Calculated properties

We ran r²SCAN on r²SCAN+rVV10 geometries on a surface Si atom (bonded to 3 O, and to O of the adsorbate; 3.3 Å below the adsorbate-free surface's top heavy atom) beside reacted acetone (inserted into a surface Si-O bond) on F/a-SiO₂ at 4.1 F atoms nm⁻² (coverage 0.69 per nm²) (remark: one small patch, and a learned potential made the glass; the surface is metastable, as it has a lower form; other products may be lower) and found that its Si Bader charge (ground state) is 3.23 e and its final-state Bader charge of Si, including the core-hole charge is 3.49 e.
We ran r²SCAN on r²SCAN+rVV10 geometries on a surface Si atom (bonded to 3 Si, and to C of the adsorbate; 0.1 Å below the adsorbate-free surface's top heavy atom) beside reacted CF2 (turned into CHF2 (with H from the slab, on Si)) on hydrogen-terminated silicon (111) with one hydrogen atom on each outermost silicon atom (coverage 0.87 per nm²) (remark: other products may be lower) and found that its Si Bader charge (ground state) is 0.52 e and its final-state Bader charge of Si, including the core-hole charge is -0.78 e.